Computed values

Q: What does PBEsol (partly with r2SCAN force constants) + T-matrix and Boltzmann transport give for an interstitial B atom in α-germanium (charge -1, no free-carrier scattering, 1e20 defects/cm³) (remark: the same calculation in r2SCAN missed its lab check on dopants that give free carriers; rough, as its electronic state depends on the k-points; the host's gap nearly or wholly closes in this functional; sensitive to a small gap between the defect's levels)?
A: The κL reduction at 300 K is 49 % and the Δ(1/κ) at 300 K is 19 m K/kW.

Q: What does HSE06 (partly with r2SCAN force constants) + T-matrix and Boltzmann transport give for a Pd dopant on a Ga site in beta-gallium sesquioxide (octahedral Ga site, charge +1, no free-carrier scattering, 1e20 defects/cm³, averaged over directions) (remark: the same calculation in r2SCAN missed its lab check on dopants that give free carriers; the defect's scattering is probably a little low; probably a little high, from the phonon mesh)?
A: The κL reduction at 300 K is 4.8 % and the Δ(1/κ) at 300 K is 3.1 m K/kW.

Task: estimate the PBEsol (partly with r2SCAN force constants) + T-matrix and Boltzmann transport result for interstitial H in zinc-blende GaSb (space group F-43m) (charge +1, no free-carrier scattering, 1e20 defects/cm³) (remark: the same calculation in r2SCAN missed its lab check on dopants that give free carriers; the defect's scattering is probably a little low; the host's gap nearly or wholly closes in this functional; rough, as an atom is too loosely held to be harmonic).
Answer: κL reduction at 300 K 41 % and Δ(1/κ) at 300 K 23 m K/kW

Task: estimate the r2SCAN + T-matrix and Boltzmann transport result for a Ta dopant on an Al site in wurtzite aluminium nitride (space group No. 186) (charge +1, 1 unpaired electron, no free-carrier scattering, 1e20 defects/cm³, averaged over directions) (remark: this method missed its lab check on dopants that give free carriers; the defect's scattering is probably a little low; leaves out scattering by the defect's spin or reorientation; the force constants are rough).
Answer: κL reduction at 300 K 70 % and Δ(1/κ) at 300 K 6.9 m K/kW